Crystal  Symmetry  Case  Method  Remark  Result
LaCrAs2  -  (11-20) film, about 8 Å thick (on the ordered crystal's own axes)  HSE  -  density of electronic states g(E) within roughly 0.2 eV on either side of the Fermi level 0.201 states/eV per atom; near-E_F spin polarization 50.48 %; highest spin magnetic moment among all atomic sites 3.271 Bohr magnetons
Hf4MnRh3  P4/mmm  (110) surface, 9.1 Å film  r²SCAN  -  density of electronic states g(E) within roughly 0.2 eV on either side of the Fermi level 0.540 states/eV per atom
Sc₄IrNi₂  No. 166  (0001) surface, slab thickness = 7.2 Å  HSE  -  density of electronic states g(E) within roughly 0.2 eV on either side of the Fermi level 0.557 states/eV per atom
PtNi₂  No. 141  (001) surface, slab thickness = 16.5 Å  GGA-PBEsol  -  density of electronic states g(E) within roughly 0.2 eV on either side of the Fermi level 1.531 states/eV per atom; near-E_F spin polarization -62.57 %; highest spin magnetic moment among all atomic sites 0.791 Bohr magnetons
MgLaPt  No. 129  (100) surface, slab thickness = 10.5 Å  HSE  -  density of electronic states g(E) within roughly 0.2 eV on either side of the Fermi level 0.473 states/eV per atom
CoCr₂Te₄  No. 12  (001) surface, slab thickness = 11.6 Å  r²SCAN  -  density of electronic states g(E) within roughly 0.2 eV on either side of the Fermi level 0.511 states/eV per atom; near-E_F spin polarization 45.88 %; highest spin magnetic moment among all atomic sites 3.540 Bohr magnetons
Ti₅TaN₆  No. 12  (010) surface, slab thickness = 9.0 Å  HSE  -  density of electronic states g(E) within roughly 0.2 eV on either side of the Fermi level 0.261 states/eV per atom
RhCo₃  No. 194  -  HSE  doubtful: the cells may be in different spin or electronic states, so their differences needn't come from the stated change  density of electronic states g(E) within roughly 0.2 eV on either side of the Fermi level 0.508 states/eV per atom; near-E_F spin polarization -55.57 %; highest spin magnetic moment among all atomic sites 2.152 Bohr magnetons
FeCoPt₄Ni₂  No. 139  (100) surface, slab thickness = 3.8 Å  GGA-PBEsol  -  density of electronic states g(E) within roughly 0.2 eV on either side of the Fermi level 1.513 states/eV per atom; near-E_F spin polarization -59.92 %; highest spin magnetic moment among all atomic sites 3.148 Bohr magnetons
ScZr₅Ru₄  No. 123  (110) surface, slab thickness = 9.2 Å  r2SCAN+rVV10  -  density of electronic states g(E) within roughly 0.2 eV on either side of the Fermi level 0.828 states/eV per atom
La2Zr3Zn2  -  (11-20) film, about 8 Å thick (on the ordered crystal's own axes)  BEEF-vdW  -  density of electronic states g(E) within roughly 0.2 eV on either side of the Fermi level 1.188 states/eV per atom
BaLaTe₂  No. 166  (112̄0) surface, slab thickness = 7.0 Å  rMS-RPBEl  -  density of electronic states g(E) within roughly 0.2 eV on either side of the Fermi level 0.518 states/eV per atom
HfGe₂  -  (100) thin film, ~8 Å thick  GGA-PBEsol  -  density of electronic states g(E) within roughly 0.2 eV on either side of the Fermi level 0.688 states/eV per atom
TaMo₂S₃Se₃  No. 8  freestanding sheet, 2-layer stack  r2SCAN+D3(BJ)  -  density of electronic states g(E) within roughly 0.2 eV on either side of the Fermi level 0.338 states/eV per atom
Nb₆WMo₅  No. 71  (001) surface, slab thickness = 20.3 Å  LDA  -  density of electronic states g(E) within roughly 0.2 eV on either side of the Fermi level 0.740 states/eV per atom
Sc₆Zn₅Sn  No. 65  (010) surface, slab thickness = 21.3 Å  HSEsol  -  density of electronic states g(E) within roughly 0.2 eV on either side of the Fermi level 0.690 states/eV per atom
Co₄CuSe₈  No. 216  (001) surface, slab thickness = 14.6 Å  vdW-DF3-opt2  -  density of electronic states g(E) within roughly 0.2 eV on either side of the Fermi level 0.564 states/eV per atom
U₂N₂Te  No. 139  (101) surface, slab thickness = 11.0 Å  r²SCAN  -  density of electronic states g(E) within roughly 0.2 eV on either side of the Fermi level 0.503 states/eV per atom; near-E_F spin polarization 100 %; highest spin magnetic moment among all atomic sites 1.714 Bohr magnetons
Ni3GeSi2  P21/m  (100) surface, 11.4 Å film  r²SCAN  -  density of electronic states g(E) within roughly 0.2 eV on either side of the Fermi level 0.336 states/eV per atom
HfTaN2  P-3m1  -  OFR2  -  density of electronic states g(E) within roughly 0.2 eV on either side of the Fermi level 0.411 states/eV per atom; mean carrier speed at the Fermi energy 4.849 10⁵ m/s
Pd₄Ni₂Ge₂Si  No. 38  (010) surface, slab thickness = 10.9 Å  GGA-PBEsol  -  density of electronic states g(E) within roughly 0.2 eV on either side of the Fermi level 0.394 states/eV per atom
Y₂PdGe  No. 38  (110) surface, slab thickness = 11.5 Å  rMS-RPBEl  -  density of electronic states g(E) within roughly 0.2 eV on either side of the Fermi level 0.592 states/eV per atom
CaCo₂P₂  No. 129  (100) surface, slab thickness = 3.8 Å  GGA-PBEsol  -  density of electronic states g(E) within roughly 0.2 eV on either side of the Fermi level 0.823 states/eV per atom; near-E_F spin polarization -35.92 %; highest spin magnetic moment among all atomic sites 0.965 Bohr magnetons
CaCu₂Si  No. 166  (101̄0) surface, slab thickness = 5.9 Å  HSE  -  density of electronic states g(E) within roughly 0.2 eV on either side of the Fermi level 0.245 states/eV per atom